Computed values

## cubic Ti4Co3IrP4 (P-43m, no. 215), at the lattice parameters of Ti4Co3IrAs4
GW (G0W0@HSE06) results
calculated band gap Eg: 1.56 eV

## tetragonal MnIr2Zn (P4/mmm, no. 123)
MACE-MPA-0 (machine-learned potential) results
remark: not the ground state
K0: 193 GPa

## trigonal Cr2Ru (P-3m1, no. 164)
vdW-DF results
remark: doubtful
magnetic moment per atom: 0.63 Bohr magnetons per atom

## tetragonal CoRh4 (I4/m, no. 87)
PBEsol results
V/N: 13.0 Å^3/atom

## UPTe (I4/mmm)
r2SCAN results
remark: doubtful
formation enthalpy: -0.96 eV/atom

## orthorhombic Re13Fe3 (Amm2, no. 38)
vdW-DF2 results
remark: doubtful: it includes the strain energy of another functional's geometry
formation enthalpy: 0.21 eV/atom

## orthorhombic MgInF5 (Immm, no. 71)
PBEsol results
strong optical absorption onset E_onset at 10 μm⁻¹: 5.154 eV
optical reflectivity at a wavelength of 589 nm: 3.990 %
refractive index at a wavelength of 589 nm: 1.499
optical constant k at λ = 589 nm: 0.000
refractive index at a wavelength of 193 nm: 1.552
optical constant k at λ = 193 nm: 0.238

## hexagonal Pd3InSn2 (P-6m2, no. 187), pressurized to 4 GPa
r2SCAN results
N(E) within ~0.2 eV of EF: 0.438 states/eV per atom

## InCuSe (R-3m)
PBEsol results
remark: doubtful: the k-mesh, or the interpolation on it, may be too coarse
N(E) within ~0.4 eV of EF: 0.344 states/eV per atom

## trigonal GeSb4S7 (P-3m1, no. 164)
r2SCAN+rVV10 results
unit-cell parameter a: 3.875 Å
c-axis lattice parameter: 21.66 Å
mass per unit volume: 4.622 g/cm³
mean nearest-neighbor separation: 2.687 Å

## CdZnTe2 (R3m)
PBEsol results
remark: without LO-TO splitting
ω_max(Γ): 177 cm^-1

## CsLaS2 (P63/mmc)
PBEsol results
CBM effective mass: 0.60 m0

## trigonal LiYbAu2P2 (P-3m1, no. 164)
PBEsol results
formation enthalpy: -0.70 eV/atom

## cubic WAg (Pm-3m, no. 221), pressurized to 9 GPa
PBEsol results
V/N: 15.4 Å^3/atom

## hexagonal UPt2Sn (P63/mmc, no. 194), (0001)-plane biaxial strain: +2.4%
LDA results
magnetic moment per atom: 0.25 Bohr magnetons per atom

## monoclinic In2Se3S2 (Cm, no. 8)
PBEsol+D3 results
remark: doubtful: it includes the strain energy of another functional's geometry
formation enthalpy: -0.38 eV/atom